First-principles data

r²SCAN run on monoclinic Ca10Ti9H4O26 (Pm) finished: magnetization M = 0.0 Bohr magnetons per atom
r²SCAN run on rhombohedral Sc6HfB8N2Cl (R3m) finished: magnetization M = 0.0 Bohr magnetons per atom